Simulation summary

Formula & Symmetry & Case & Theory & Median MFP of heat-carrying phonons [nm] & Median group velocity of heat-carrying phonons [km s⁻¹] & Median heat-carrier lifetime [ps] \\
\hline
Ba2FeSbS5 & Pnma & at 300 K & r²SCAN+rVV10 & 30 & 2.0 & 15 \\
LaI$_{3}$ & Cmcm & temp. 300 K & r²SCAN+rVV10 & 12 & 1.3 & 9.2 \\